{"compound": "amorphous In-Ga-Zn oxide (In:Ga:Zn = 2:1:3)", "system": "Zn atom (bonded to 4 O; 3.74 Å from the defect) at an O vacancy (charge +2; the missing O was bonded to 1 In and 2 Zn; nearest metals Zn at 2.2 Å, Zn at 2.3 Å, In at 2.4 Å, Zn at 3.1 Å and In at 3.1 Å)", "method": "HSE06 on r2SCAN geometries", "remark": "such values missed their lab check; a learned potential made the glass", "quadrupole coupling C_Q of ⁶⁷Zn [MHz]": 39.4}
{"compound": "cubic yttrium(III) oxide", "space_group": "Ia-3", "system": "Si at the Y position (SiY), charge +1, on the Y site with 6 O at 2.25 to 2.33 Å, atom: O with 1 Si at 1.69 Å and 3 Y at 2.44 to 2.50 Å, 1.7 Å from the defect", "method": "r²SCAN", "Bader charge of O (ground state) [e]": -1.59, "change in the Bader charge of O (from the perfect crystal) [e]": -0.12}